First-principles data

Formula & System & Method & Remark & Result \\
\hline
complex of one oxygen vacancy and 2 fluorine atoms near the interface of amorphous Al2O3 with the β-Ga2O3(-201) substrate & 1.1 Å into β-Ga2O3 from interface 1 & HISS & one site in one model; includes a wider rearrangement of the stack; not checked against measurements & passivation reaction energy (negative if exothermic) exchanging atoms with F2 molecules (Fermi level at mid-gap of β-Ga2O3) -5.71 eV; passivation reaction energy (negative if exothermic) from 2 HF, releasing H2 (Fermi level at mid-gap of β-Ga2O3) 0.38 eV \\
O vacancy decorated with 2 F atoms in the interfacial region of amorphous Al2O3 on monolayer WSe2 & within non-crystalline Al2O3, 1.7 Å from interface no. 1 & HISS & one site in one model; not checked against measurements & passivation ΔE referenced to molecular F2, midgap Fermi level of single-layer WSe2, negative if exothermic -10.07 eV; passivation reaction energy (negative if exothermic) from 2 HF, releasing H2 (Fermi level at mid-gap of monolayer WSe2) -3.99 eV \\
F-decorated V_O near the interface between Al2O3 and Al0.25Ga0.75N(0001) & 1.1 Å from the N-face Al0.25Ga0.75N (000-1) interface (interface 2) into the amorphous Al2O3 & hybrid DFT (HSE06) & one site in one model; the defect moves or rebonds away from this site; not checked against measurements & ΔE_rxn for passivation at EF = (EC + EV)/2 of Al0.25Ga0.75N (molecular F2 reservoir, negative = exothermic) -5.96 eV; defect passivation reaction energy from HF evolving 1/2 H2, exothermic negative, EF at midgap of Al0.25Ga0.75N -3.05 eV \\
an N vacancy with added F near the interface of HfO2 on GaN(0001) & 1.5 Å into the GaN from interface 1, the Ga face, (0001), of GaN against HfO2 & DFT (r2SCAN) & one site in one model; the defect moves or rebonds away from this site; includes a wider rearrangement of the stack; not checked against measurements & ΔE_rxn for passivation at EF = (EC + EV)/2 of GaN (molecular F2 reservoir, negative = exothermic) -3.29 eV; defect passivation reaction energy from HF evolving 1/2 H2, exothermic negative, EF at midgap of GaN -0.47 eV \\
O vacancy with added 2 F near the interface of SiO2 on the polar faces of 4H-SiC & in a-SiO2 3.1 Å from interface 1, the Si-face 4H-SiC(0001)/a-SiO2 interface & DFT (r2SCAN) & one site in one model; its depth differs with its charge; not checked against measurements & passivation energy (negative if exothermic) relative to molecular F2, for EF at the 4H-SiC mid-gap -9.91 eV; passivation reaction energy (negative if exothermic) from 2 HF, releasing H2 (Fermi level at mid-gap of 4H-SiC) -4.28 eV \\
O vacancy with 2 added F atoms near the amorphous HfO2/amorphous InGaZnO4 interface & within non-crystalline InGaZnO4, 2.0 Å from interface no. 2 & HISS & one site in one model; a nearby site is lower; a lower state of another sort isn't counted; a lower structure may be missing; the defect moves or rebonds away from this site; not checked against measurements & ΔE_pass relative to F2 molecules, EF at mid-gap of a-InGaZnO4 (negative = exothermic) -5.45 eV; passivation reaction energy ΔE (reactants 2 HF, product H2, negative if exothermic), EF at amorphous InGaZnO4 midgap 0.63 eV \\
O vacancy with added 2 F near the interface of SiO2 on Si(001) (model 2) & within non-crystalline SiO2, 1.4 Å from interface no. 1 & HISS & one site in one model; not checked against measurements & defect passivation energy with chemical potentials set by F2 molecules (Fermi energy at Si midgap, negative if exothermic) -9.05 eV; passivation reaction energy (negative if exothermic) from 2 HF, releasing H2 (Fermi level at mid-gap of Si) -2.97 eV \\